First-principles data

C4H4Br2 (space group #2), using the C4H4I2 cell parameters; HSE06+D3; average nearest-neighbor distance 1.242 angstrom; d_avg (Br site to first-shell neighbours) 1.876 angstrom
C3Si3N8 (space group #174); DFT-PBEsol; harmonic average of the effective mass of holes over crystal directions 1.207 m_0; Voigt–Reuss–Hill shear modulus 162.5 GPa; Young's modulus (Voigt–Reuss–Hill average) 406.9 GPa; elastic stiffness coefficient c11 539.0 GPa; elastic stiffness coefficient c12 220.3 GPa
RbCdCO3H (space group P-6m2); SevenNet-0+D3(BJ) (machine-learned potential) (remark: without LO-TO splitting); highest optical phonon frequency at Γ 1548 cm^-1
Na2BrI (space group R-3m), P2/m order with 50% unlike pairs; DFT-r2SCAN; E − E(R-3m ordering) -0.001 meV atom⁻¹